DFT results

r2SCAN+rVV10 predicts that an O dangling bond (backed by two Hf) near the interface of amorphous HfO2 on monolayer MoS2 (1.2 Å into the amorphous HfO2 from interface 1, total charge 0, reaction: O-H + H′2 → O-H′ + HH′) (remark: one path at one site in one model; not checked against measurements) has an energy of the initial state relative to the neutral passivated site alone and H2 in the gas of -0.03 eV, an energy of the transition state relative to the neutral passivated site alone and H2 in the gas of 1.11 eV and an energy of the final state relative to the neutral passivated site alone and H2 in the gas of -0.03 eV.
RPBE gives a near-interface N dangling bond with three Ga back bonds for SiO₂ on polar-oriented GaN (0.8 Å into the GaN from interface 2, the N face, (000-1), of GaN against SiO2, total charge 0, reaction: N-H + H′2 → N-H′ + HH′) (remark: one path at one site in one model; not checked against measurements) an energy of the initial state relative to the neutral passivated site alone and H2 in the gas of 0.09 eV, an energy of the transition state relative to the neutral passivated site alone and H2 in the gas of 2.29 eV and an energy of the final state relative to the neutral passivated site alone and H2 in the gas of 0.09 eV.
RPBE predicts that a Ga DB backed by three N atoms near the GaN(0001)/HfO₂ interface (0.7 Å into the GaN from interface 1, the Ga face, (0001), of GaN against HfO2, total charge 0, reaction: Ga-H + H′2 → Ga-H′ + HH′) (remark: one path at one site in one model; not checked against measurements) has an energy of the initial state relative to the neutral passivated site alone and H2 in the gas of 0.89 eV, an energy of the transition state relative to the neutral passivated site alone and H2 in the gas of 2.39 eV and an energy of the final state relative to the neutral passivated site alone and H2 in the gas of 0.89 eV.
HISS gives a near-interface As dangling-bond trap with Al, Ga and In back bonds (one of each) for Al₂O₃ on As-terminated In₀.₅Ga₀.₅As(001) (1.1 Å into the In0.5Ga0.5As from interface 1, the upper As-terminated (001) face of In0.5Ga0.5As against Al2O3, total charge 0, reaction: As-H + H′2 → As-H′ + HH′) (remark: one path at one site in one model; an end point may not be fully relaxed; not checked against measurements) an energy of the initial state relative to the neutral passivated site alone and H2 in the gas of 0.50 eV and an energy of the final state relative to the neutral passivated site alone and H2 in the gas of 0.50 eV.
RPBE gives a near-interface O dangling bond (one Si back-bond) in the SiO₂/Si(110) system (5.7 Å into the amorphous SiO2 from interface 1, total charge 0, reaction: O-H + H′2 → O-H′ + HH′) (remark: one path at one site in one model; the same calculation in HSE06 missed its lab check) an energy of the initial state relative to the neutral passivated site alone and H2 in the gas of 0.28 eV, an energy of the transition state relative to the neutral passivated site alone and H2 in the gas of 2.94 eV and an energy of the final state relative to the neutral passivated site alone and H2 in the gas of 0.28 eV.